Calculated properties

DFT (r2SCAN) predicts that the (10-14) surface of TaNb2Re3 in P-3m1 has a surface energy of 3.45 J m⁻².
DFT (r2SCAN) gives the (010) surface of TiNb2Co2NiSi3 in Pnma (no spin) a surface energy of 2.94 J m⁻².
r²SCAN+rVV10 predicts that the ordered Pd2In0.5Al0.5 (120) surface in Pmn2_1 has a surface energy of 1.64 J m⁻².
hybrid DFT (HSE06) gives LuAcS3 in Pnma a computed energy band gap of 3.51 eV.